DFT results

## TaV2 (Cmmm), +1.6% uniaxial strain along [100]
SOGGA results
electronic DOS in a window of about ±0.2 eV centered on the Fermi energy: 1.622 states/eV per atom

## Ag1 Al3 Cu2 (P$\bar{3}$m1)
r²SCAN results
electronic DOS in a window of about ±0.2 eV centered on the Fermi energy: 0.314 states/eV per atom

## Pb2 Sn2 Te5 Zn1 (R3m)
GGA-PBEsol results
electronic DOS in a window of about ±0.2 eV centered on the Fermi energy: 0.129 states/eV per atom

## Al3 Au3 Sc1 Zr2 (Amm2), biaxially strained by +2% in the (001) plane
GGA-PBEsol results
electronic DOS in a window of about ±0.2 eV centered on the Fermi energy: 0.442 states/eV per atom
energy relative to the unstrained structure: 9.050 meV/atom
avg. in-plane stress (+ = tension): 3.826 GPa

## InSn2 (I4/mmm)
LDA (VWN) results
electronic DOS in a window of about ±0.2 eV centered on the Fermi energy: 0.514 states/eV per atom
mean Fermi speed: 11.48 10⁵ m/s

## Co2 Fe1 Ga4 (I4/mmm), biaxially strained by -1.2% in the (001) plane
GGA-PBEsol results
remark: doubtful
electronic DOS in a window of about ±0.2 eV centered on the Fermi energy: 0.556 states/eV per atom

## MoW7 (P4/mmm)
LDA results
electronic DOS in a window of about ±0.2 eV centered on the Fermi energy: 0.534 states/eV per atom

## Pd1 Ta7 (Pm$\bar{3}$)
GGA-PBEsol results
electronic DOS in a window of about ±0.2 eV centered on the Fermi energy: 1.150 states/eV per atom
Hill-averaged shear modulus G$_{H}$: 81.38 GPa
E$_{Hill}$: 216.9 GPa
elastic stiffness constant C$_{11}$: 360.1 GPa
elastic stiffness constant C$_{12}$: 143.6 GPa
elastic stiffness constant C$_{44}$: 67.13 GPa